Calculated properties

Task: estimate the LC-ωPBE-D3(BJ)/SMD//B3LYP-D4 result for cleavage of the Si-N bond of SiF2-NH in ring SiF2NH(SiH2NH), a cluster model of silicon nitride, by HF plus H3O⁺ in water (extra explicit H2O: 3, etchant: 1 mol/L, preassociated, mechanism: associative) (remark: this method missed its lab check; in ωB97M-V/SMD it lies below a neighboring minimum, so is no barrier from that side).
Answer: Gibbs free energy difference ΔG at 25 °C of transition state 1 (Si-F formation accompanied by H transfer) with respect to the sum of the isolated reactants 30.1 kJ mol⁻¹

Task: estimate the HISS result for Sn on Si's site next to interstitial N in diamond cubic Si (Fd-3m) (net spin 0 μB at charge +1 and 1 μB at charge 0) (remark: from an extrapolated curve; such barriers missed their lab check, and real ones can be far lower).
Answer: classical barrier for electron capture at charge state +1 (configuration-coordinate diagram) 0.60 eV

Task: estimate the transition-state theory on rev-vdW-DF2//r2SCAN+rVV10 result for the reaction Zr-O-H* + Zr(NMe2)4 → Zr-O-Zr(NMe2)3* + HNMe2 (next cycle's ligand exchange; following O-H* + ZrCl4 → O-ZrCl3* + HCl and then O-ZrCl3* + H2O → O-ZrCl2(OH)* + HCl and then O-ZrCl2(OH)* + H2O → O-ZrCl(OH)2* + HCl and then O-ZrCl(OH)2* + H2O → O-Zr(OH)3* + HCl; the grafted Zr is bonded to one O and one OH of the surface) on (101) face of α-cristobalite (SiO2) bearing 4.9 single silanols (≡Si–OH) per square nanometre (in-plane supercell area of 1.63 nm²) (remark: r2SCAN+rVV10 missed its lab check on barriers; the products lie above the transition state).
Answer: lg(k/s⁻¹) for passage over the barrier from the adsorbed state at 100 °C 11.4, lg(k/s⁻¹) for passage over the barrier from the adsorbed state at 200 °C 11.5, lg(k/s⁻¹) for passage over the barrier from the adsorbed state at 300 °C 11.6 and lg(k/s⁻¹) for passage over the barrier from the adsorbed state at 400 °C 11.6

Q: What does LAK on r2SCAN geometries give for an O atom (bonded to 3 Ga at 1.79 to 1.99 Å) (the higher in coupling of 2 such) in Ga2O3 in the amorphous phase (pristine, quenched model 6) (remark: such values missed their lab check; a learned potential made the glass)?
A: The NQCC C_Q for ¹⁷O is 5.34 MHz.

Q: What does r2SCAN with a full core hole give for an O atom (neighbours Ga at 1.85 Å (which has 4 O), Zn at 2.06 Å (5 O), In at 2.18 Å (5 O); 1.74 Å from the defect) at an O vacancy (charge +2; the missing O was bonded to 2 In and 2 Zn; nearest metals In at 2.0 Å, Zn at 2.5 Å, In at 2.6 Å, Zn at 3.1 Å and Zn at 3.3 Å) in amorphous InGaZnO4 of low density (5.53 g/cm³) (1 eV broadening, energy scale calibrated to ZnO's measured peak) (remark: such values missed their lab check; a learned potential made the glass; includes a lasting rearrangement of the glass)?
A: The O K-edge onset energy (σ = 0.25 Mb) is 531.59 eV, the O K-edge XAS centroid (528–548 eV) is 538.27 eV, the O K-edge XANES peak energy (peak 1 of 3) is 534.2 eV, the O K-edge NEXAFS peak energy (2nd peak out of 3) is 540.3 eV and the O K-edge absorption peak energy (3rd of 3 peaks) is 544.0 eV.

Q: What does B3LYP-D4/C-PCM give for the TS for Ta-O bond breaking by H2O in the TaO(OH)2-OTaO(OH)2 cluster model of Ta2O5, in water (6 further explicit waters, in pure water, hydrolysis; at this point: Ta-O breaks)?
A: The length of the Ta–O bond to the leaving group is 2.935 Å and the magnitude of the imaginary vibrational frequency is 71 cm^-1.

Task: estimate the HSE06 on r2SCAN geometries result for an O atom (bonded to 1 In, 1 Ga and 2 Zn; 2.86 Å from the defect) at interstitial H (charge -1; as H on metal; nearest metals In at 1.8 Å, Ga at 1.9 Å, Zn at 2.5 Å, Zn at 3.2 Å and In at 3.3 Å) in amorphous In-Ga-Zn oxide (In:Ga:Zn = 2:1:3) (remark: such values missed their lab check; a learned potential made the glass; usually not the lowest form at this charge; includes a lasting rearrangement of the glass).
Answer: NQCC C_Q for ¹⁷O -2.50 MHz

Task: estimate the RPBE on rescaled r2SCAN geometries result for the V_Ti–S complex in Ti5Si3 (pentatitanium trisilicide) (P63/mcm, hexagonal) (S in V_Ti at the preferred Ti site, CN = 5 Ti, vacancy cost included, S from S2(g), removed Ti to its pure element) (remark: not checked against measurements; a site further from the vacancy may bind it more).
Answer: solution energy E_sol excluding zero-point energy -0.02 eV and zero-point-corrected dissolution energy (zero-point term from r²SCAN) 0.02 eV

Task: estimate the r²SCAN result for LiF (lithium fluoride) (Fm-3m, cubic) (under (111)[11-2] shear, all other stress components relaxed).
Answer: true stress in shear at 1.4% strain 0.76 GPa, true stress in shear at 3.5% strain 1.87 GPa, true stress in shear at 7% strain 3.83 GPa, true stress in shear at 10.5% strain 5.67 GPa, true stress in shear at 14% strain 7.33 GPa and true stress in shear at 17.5% strain 8.75 GPa

Q: What does r2SCAN + T-matrix and Boltzmann transport give for the point defect H_N in beta-silicon nitride (Wyckoff 2c N site on the threefold axis, charge state -2, H displaced off the site like an interstitial next to a vacancy, without free-carrier scattering, defect density 1×10^20 cm^-3, averaged over directions) (remark: this method missed its lab check on dopants that give free carriers; this method makes the pure crystal's conductivity far too high)?
A: The lattice thermal conductivity at room temperature with defect scattering from the mass difference only is 192 W/(m·K).

Task: estimate the r2SCAN ΔSCF result for a Ga atom (neighbours O at 1.82, 1.90 and 1.93 Å; H at 1.54 Å; nearest metal Zn at 3.05 Å; 1.54 Å from the defect) at an O vacancy with one H 2.8 Å away (charge -1; as H on metal; the missing O was bonded to 3 Ga; the metals nearest to the vacant site are Ga at 1.5 Å, Ga at 1.6 Å, Ga at 2.3 Å, Ga at 2.9 Å and Ga at 3.1 Å) in gallium zinc oxide (amorphous, 5 Ga per 1 Zn) (remark: not checked against measurements; a learned potential made the glass; metals trap two of the electrons; without the cell's charged background, about 0.2 eV higher per unit of positive charge).
Answer: Ga 2p XPS binding energy shift vs. the mean over Ga atoms in the defect-free film -0.69 eV

Task: estimate the r²SCAN result for an O atom (bonded to 3 In; 2.54 Å from the defect) at an O vacancy holding two H (charge +2; as one H on metal and a hydroxyl; the missing O was bonded to 3 In and 1 Ga; nearest metals Ga at 2.0 Å, In at 2.1 Å, In at 2.2 Å, In at 2.4 Å and In at 3.6 Å) in indium gallium oxide (amorphous, 3 In per 1 Ga) (remark: such values missed their lab check; a learned potential made the glass).
Answer: NQCC C_Q for ¹⁷O 4.98 MHz and ηQ 0.69

Task: estimate the RPBE on r2SCAN+rVV10 geometries result for Sc single atom on defective free-standing 1H-WSe2 monolayer with a seven-atom vacancy (1 W + its 6 Se neighbours) (remark: not checked against measurements; the empty opening is metastable; leaving the opening costs more).
Answer: through-sheet diffusion barrier from the deepest site 0.50 eV

Task: estimate the TASK on r2SCAN+rVV10 geometries result for WSe2 (2H polytype, P63/mmc) containing 6.7×10²⁰ Cl atoms per cm³ on 2.08% of its Se lattice sites (bulk layered compound, periodic impurities in the neutral charge state, lattice vectors from r2SCAN+rVV10 before doping, SOC off) (remark: not checked against measurements).
Answer: separation above the conduction band edge of the valley at 0.25 of the way from K to H, undoped host 0.096 eV, doping-induced change in the energy of the electron valley at 0.25 along the K→H line above the conduction band edge 0.079 eV, depth of the valence valley at K below the valence band edge in the undoped host 0.222 eV and doping-induced change in the K valence valley depth beneath the valence band top -0.003 eV

Q: What does r2SCAN ΔSCF on r2SCAN+rVV10 geometries give for a surface W atom (bonded to 10 W, and to N of the adsorbate; level with the adsorbate-free surface's top heavy atom; one of 2 alike) beside the adsorbed product of the step N2H4 → NHNH2* + H* (N2H4 dissociates at a bond to H) on pristine W(110) (θ = 0.88 nm⁻²) (remark: its lab check passed, but had no case like this; the product may have lower forms)?
A: The W 4f7/2 core-level binding energy (CLBE, Fermi-level reference, aligned to one measured peak) is 31.22 eV, the EB(W 4f7/2) − EB(substrate W 4f7/2) is -0.17 eV, the initial-state term of ΔEB(W 4f7/2) relative to the substrate line is -0.04 eV and the final-state contribution to the W 4f7/2 core-level shift relative to the substrate peak is -0.13 eV.

Task: estimate the HSE result for Si_Al–Si_Al in θ-aluminum oxide (C2/m, monoclinic) (charge -1, spin 1/2, on the Al site with 4 O at a mean 1.77 Å and the Al site with 6 O at a mean 1.93 Å, about Cs symmetry, nucleus: Al with 4 O at 1.77 to 1.82 Å, 2.72 Å from the atom with the most spin, mean of 2 alike) (remark: this charge is never the stable one; the isotropic part lacks core polarization).
Answer: smallest-magnitude principal component of A(²⁷Al) 64.4 MHz, intermediate-magnitude principal component of A(²⁷Al) 64.7 MHz and aluminum-27 A-tensor principal value with the largest magnitude 99.6 MHz